Compound & Symmetry & Method & Mass density [g/cc] & Mean distance to the closest neighbouring atom [Å] & Unit cell dimension a [Å] & Cell length c [Å] & Mean interatomic distance between ruthenium and its 9 nearest neighbouring atoms [Å] \\
\hline
RuAl3 & P42/mnm & DFT-HSE06 & 4.413 & 2.436 & 6.464 & 6.556 & 2.534 \\